[PET-MAD] Y2CdGa3Ge (P-3m1), (0001) surface: E_ads(H₂O, molecular) (MLIP energies and geometries) = -0.48 eV
[PET-MAD] Hf₅N₆ (P3̄m1, no. 164), (0001) surface plane: E_ads(H₂O, molecular) (MLIP energies and geometries) = -0.49 eV
[PET-MAD] AuCu₆O₈ (Immm, no. 71), (011) surface plane: E_ads(H₂O, molecular) (MLIP energies and geometries) = -1.06 eV
[PET-MAD] Au₁₁PdZr₃₃C₃₀ (P3̄, no. 147), (0001) surface plane: E_ads(H₂O, molecular) (MLIP energies and geometries) = -0.30 eV
[PET-MAD] Mg12Zn7Al2 (P-3), (0001) surface: E_ads(H₂O, molecular) (MLIP energies and geometries) = -0.44 eV
[PET-MAD] CuIr₂Rh₂ (P3̄m1, no. 164), (0001) surface plane: E_ads(H₂O, molecular) (MLIP energies and geometries) = -0.43 eV
[PET-MAD] Li₂IrO₃ (lithium iridate) (P2₁/m, no. 11), (001) surface plane: E_ads(H₂O, molecular) (MLIP energies and geometries) = -0.94 eV